{"compound": "NbAu₅", "space_group": "Cmmm", "method": "r2SCAN", "min. optical phonon freq. at Γ (imag. as negative) [cm^-1]": 52.71}
{"compound": "Ti₃MoC₄", "space_group": "R3̄m", "method": "SevenNet-0 (machine-learned potential)", "min. optical phonon freq. at Γ (imag. as negative) [cm^-1]": 65.36}
{"compound": "Lu₂Si₂O₇", "space_group": "Fd3̄m", "method": "MACE-MPA-0 (machine-learned potential)", "min. optical phonon freq. at Γ (imag. as negative) [cm^-1]": 33.13}
{"compound": "NbVB₈", "space_group": "C2/m", "system": "external pressure of 3 GPa", "method": "CHGNet 0.3.0 (machine-learned potential)", "min. optical phonon freq. at Γ (imag. as negative) [cm^-1]": 126.2}
{"compound": "NbNi₂Si₂", "space_group": "P4/mbm", "method": "PET-OMat-S (machine-learned potential)", "min. optical phonon freq. at Γ (imag. as negative) [cm^-1]": 79.21}
{"compound": "Cu2GeS3", "space_group": "Imm2", "system": "+2.4% uniaxial strain along [001]", "method": "CHGNet 0.3.0 (machine-learned potential)", "min. optical phonon freq. at Γ (imag. as negative) [cm^-1]": 32.73}
{"compound": "Ca₃NF₃", "space_group": "Pm3̄m", "method": "PET-MAD-S 1.6 (machine-learned potential)", "min. optical phonon freq. at Γ (imag. as negative) [cm^-1]": 144.9, "average κL at room temperature [W/(m K)]": 13.49, "average lattice thermal conductivity of the isotopically pure crystal at room temperature [W/(m K)]": 13.61}
{"compound": "LiZrNO", "space_group": "P6̄m2", "method": "PBEsol", "min. optical phonon freq. at Γ (imag. as negative) [cm^-1]": 229.0, "average high-frequency dielectric constant": 5.706, "orientationally averaged refractive index in the long-wavelength limit": 2.389}